We ran r2SCAN meta-GGA on FeRh5Ir2 (I4/mmm) and found that its field gradient Vzz (Ir) is 1.41 ×10²¹ V/m², its field gradient's asymmetry (Ir) is 0.00, its quadrupole coupling size (Ir) is 27.8 MHz and its highest NQR line (Ir) is 13.9 MHz.
When KSr3IrO6 (No. 167) is calculated with r2SCAN meta-GGA, the field gradient Vzz (Ir) is -37.0 ×10²¹ V/m², the field gradient's asymmetry (Ir) is 0.00, the quadrupole coupling size (Ir) is 731 MHz and the highest NQR line (Ir) is 365 MHz.
We ran r2SCAN+rVV10 on Sr8Au2N (C2/m) and found that its field gradient Vzz (Au) is 15.5 ×10²¹ V/m², its field gradient's asymmetry (Au) is 0.26, its quadrupole coupling size (Au) is 205 MHz and its highest NQR line (Au) is 104 MHz.
When Sr2Pd3PtSi4 (P-4m2) is calculated with r2SCAN meta-GGA, the field gradient Vzz (Pt) is 4.43 ×10²¹ V/m² and the field gradient's asymmetry (Pt) is 0.00.
We ran r2SCAN meta-GGA on VWRhPt (No. 47) and found that its field gradient Vzz (W) is 1.89 ×10²¹ V/m² and its field gradient's asymmetry (W) is 0.83.
When Pd3Ag4Au2 (No. 12) is calculated with r2SCAN meta-GGA, the field gradient Vzz (Au) is -4.40 ×10²¹ V/m², the field gradient's asymmetry (Au) is 0.61, the quadrupole coupling size (Au) is 58.2 MHz and the highest NQR line (Au) is 30.8 MHz.
When Ni5Pt2Cu (No. 139) is calculated with r2SCAN meta-GGA, the field gradient Vzz (Pt) is 8.00 ×10²¹ V/m² and the field gradient's asymmetry (Pt) is 0.00.
We ran r2SCAN meta-GGA on Ca4Mg3Au (No. 123) and found that its field gradient Vzz (Au) is -4.79 ×10²¹ V/m², its field gradient's asymmetry (Au) is 0.00, its quadrupole coupling size (Au) is 63.4 MHz and its highest NQR line (Au) is 31.7 MHz.
When MnOsSb2O6 (P21/c) is calculated with r2SCAN+U, the field gradient Vzz (Os) is -15.7 ×10²¹ V/m² and the field gradient's asymmetry (Os) is 0.92.
When Ni2Ru2Ir (No. 11) is calculated with r2SCAN meta-GGA, the field gradient Vzz (Ir) is 3.10 ×10²¹ V/m², the field gradient's asymmetry (Ir) is 0.35, the quadrupole coupling size (Ir) is 61.1 MHz and the highest NQR line (Ir) is 31.2 MHz.
When HgCdS2 (P-4m2) is calculated with r2SCAN+rVV10, the field gradient Vzz (Hg) is -0.49 ×10²¹ V/m², the field gradient's asymmetry (Hg) is 0.00, the quadrupole coupling size (Hg) is 4.55 MHz and the highest NQR line (Hg) is 2.28 MHz.
We ran r2SCAN meta-GGA on BaAu6Zn12 (No. 166) and found that its field gradient Vzz (Au) is -8.27 ×10²¹ V/m² and its field gradient's asymmetry (Au) is 0.82.
We ran r2SCAN meta-GGA on La3RhGe (No. 62) and found that its field gradient Vzz (Rh) is -6.54 ×10²¹ V/m², its field gradient's asymmetry (Rh) is 0.82, its field gradient Vzz (Ge) is -3.10 ×10²¹ V/m², its field gradient's asymmetry (Ge) is 0.81, its quadrupole coupling size (Ge) is 14.7 MHz and its highest NQR line (Ge) is 2.32 MHz.
We ran r2SCAN meta-GGA on CrMnRuSi (No. 119) and found that its field gradient Vzz (Cr) is -3.91 ×10²¹ V/m², its field gradient's asymmetry (Cr) is 0.00, its quadrupole coupling size (Cr) is 14.2 MHz, its highest NQR line (Cr) is 7.09 MHz, its field gradient Vzz (Mn) is 2.50 ×10²¹ V/m² and its field gradient's asymmetry (Mn) is 0.00.
We ran r2SCAN meta-GGA on TiPtCu (No. 63) and found that its field gradient Vzz (Pt) is 3.72 ×10²¹ V/m² and its field gradient's asymmetry (Pt) is 0.41.
When YNi3AuB (No. 191) is calculated with r2SCAN meta-GGA, the field gradient Vzz (Au) is -20.9 ×10²¹ V/m² and the field gradient's asymmetry (Au) is 0.00.
We ran r2SCAN+rVV10 on BaYAu2Sb2 (No. 164) and found that its field gradient Vzz (Au) is 25.7 ×10²¹ V/m², its field gradient's asymmetry (Au) is 0.00, its quadrupole coupling size (Au) is 340 MHz and its highest NQR line (Au) is 170 MHz.
When CuAuO2 (No. 12) is calculated with r2SCAN meta-GGA, the field gradient Vzz (Au) is -27.5 ×10²¹ V/m² and the field gradient's asymmetry (Au) is 0.35.
When Ba5Au2O2 (C2/m) is calculated with r2SCAN+rVV10, the field gradient Vzz (Au) is 13.2 ×10²¹ V/m², the field gradient's asymmetry (Au) is 0.77, the quadrupole coupling size (Au) is 175 MHz and the highest NQR line (Au) is 95.6 MHz.
We ran r2SCAN meta-GGA on RhPt2Ge4 (No. 12) and found that its field gradient Vzz (Pt) is 17.0 ×10²¹ V/m² and its field gradient's asymmetry (Pt) is 0.48.
We ran r2SCAN meta-GGA on La4AgAu (No. 124) and found that its field gradient Vzz (La) is 11.1 ×10²¹ V/m², its field gradient's asymmetry (La) is 0.50, its quadrupole coupling size (La) is 55.1 MHz, its highest NQR line (La) is 11.5 MHz, its field gradient Vzz (Ag) is -1.05 ×10²¹ V/m² and its field gradient's asymmetry (Ag) is 0.00.
We ran r2SCAN meta-GGA on Ca3Pd2Au2 (No. 12) and found that its field gradient Vzz (Au) is 24.0 ×10²¹ V/m² and its field gradient's asymmetry (Au) is 0.06.
We ran r2SCAN meta-GGA on Ra3Ir2H12 (No. 164) and found that its field gradient Vzz (Ir) is -1.61 ×10²¹ V/m², its field gradient's asymmetry (Ir) is 0.00, its quadrupole coupling size (Ir) is 31.7 MHz and its highest NQR line (Ir) is 15.9 MHz.
We ran r2SCAN+rVV10 on AuScTe2 (No. 14) and found that its field gradient Vzz (Au) is 20.9 ×10²¹ V/m², its field gradient's asymmetry (Au) is 0.57, its quadrupole coupling size (Au) is 277 MHz and its highest NQR line (Au) is 146 MHz.